1. an isolated pair of neutral Ar and Cr atoms, lowest electronic state found, relative to the separate atoms: scalar-relativistic PBE0 (remark: not checked against measurements) V(r = 1.8 Å) 3.852 eV, V(r = 2 Å) 1.833 eV, V(r = 2.2 Å) 0.927 eV, V(r = 2.4 Å) 0.504 eV, V(r = 2.6 Å) 0.292 eV, V(r = 2.8 Å) 0.176 eV
2. zero-bias MIM junction of FE Hf<sub>0.5</sub>Zr<sub>0.5</sub>O<sub>2</sub>(001) (Pca2_1) with W(110) on both sides, 8 cation planes thick, ordered alloy, bcc W strained to fit the film, abrupt single-domain model, polarization counted from cubic fluorite, with 1/2 O removed and 1/2 N added for each outermost cation at its top interface, polarized toward the top interface: PBEsol with a finer k-mesh on r2SCAN+rVV10 geometries (remark: the same calculation in HSE06 missed its lab check) n-type Schottky barrier with polarisation pointing away from the interface 1.28 eV, electron injection barrier at the electrode to which the polarization points 1.02 eV, Φ<sub>p</sub> (P pointing away from the interface) 2.76 eV, Φ<sub>p</sub> (P pointing toward the interface) 3.02 eV
3. the gas-phase dissociation W(CO)5(NCMe) → W(CO)5 + MeCN, NCMe: acetonitrile: ωB97M-V//ωB97X-D3(BJ) (remark: not checked against measurements) bond dissociation energy D_0 1.46 eV
4. Ta(110) with a terrace Cl density of 3.3 per nm², etch step *TaCl4 + *Cl → TaCl5(g) (the Ta is an adatom, and takes Cl from the terrace), 1.23 nm² cell: r2SCAN+rVV10 (remark: not checked against measurements) energy of reaction with the products at infinite separation 5.93 eV
5. initially bare InP(110), after adsorbing 12.2 H per nm², reaction H(g) → H(surface), 1.47 nm² cell: HSE06//r2SCAN+rVV10 (remark: r2SCAN+rVV10 missed its lab check on metals; a rebuilt layer, which a real surface needn't reach) mean reaction energy between zero coverage and this coverage -2.31 eV
6. RuTi (space group Pm-3m, No. 221), Co<sub>Ru</sub>: PBEsol on r2SCAN geometries magnetic moment on the Co atom 0.36 Bohr magnetons
7. otherwise bare Si(001)-(2×1), reaction H* + H* → H2(g) (recombinative desorption) at the two atoms of one dimer (Si-H and Sn-H), 2.36 nm² cell: transition-state theory on HSE06-D3(BJ)//r2SCAN+rVV10 (remark: r2SCAN+rVV10 missed its lab check on barriers; the surface rearranged as it relaxed) log10(k/s⁻¹) at 400 °C 1.9, log10(k/s⁻¹) at 600 °C 4.5, log10(k/s⁻¹) at 800 °C 6.2, log10(k/s⁻¹) at 1000 °C 7.4
8. MoSi2 (space group I4/mmm), Pt on Mo's site at the stacking fault on (110), with a shift of 1/4[1-11]: RPBE on r2SCAN geometries (remark: not checked against measurements) E<sub>seg</sub> at the site nearest the fault plane, negative for binding 0.415 eV, minimum segregation energy among sites near the fault, negative if attractive -0.089 eV
9. bare Mo(110), ordered monolayer of the carboxylic acid C13H26O2 (R-COOH → RCOO* + ½ H2, R = dodecyl), 4.77 molecules per nm², 1 per cell: optB88-vdW on rev-vdW-DF2 geometries (remark: not checked against measurements; a carboxylate has bent over, and binds through its carbon too) reaction energy per molecule relative to the uncoated surface and gas-phase molecules (negative = favorable) -3.68 eV
10. gas-phase dissociative electron attachment e⁻ + GeF(dmamp) → Ge(dmamp)⁻ (rearranged) + F, dmamp: 1-dimethylamino-2-methyl-2-propoxo: ωB97M-V//ωB97X-D3(BJ) (remark: not checked against measurements) minimum energy thermochemically required for the reaction at 0 K 5.65 eV
11. extra Al atom in hydrogenated amorphous silicon carbide (SiC:H) with 42% H, charge +1, mean over cells: r2SCAN (remark: not checked against measurements; the glass is a bond-switching model; a lower path may be missing) overall barrier to travel 10 Å from the most stable position 3.06 eV
12. polar orthorhombic (Pca21) HfO2 with La on 6.25% of the cation sites and Mo on 3.12% of the cation sites, stress-free, one quasi-random Hf29La2MoO64 cell, uniform polarization reversal with oxygen crossing the cation planes, through Pbcm: LDA (remark: not checked against measurements) polarization switching barrier 147.0 meV per formula unit, ΔE between final and initial polarization states, E<sub>final</sub> − E<sub>initial</sub>, with dopants kept on their original sites 3.2 meV per formula unit, c-axis spontaneous polarization, half the polarization change on switching 67.5 μC/cm2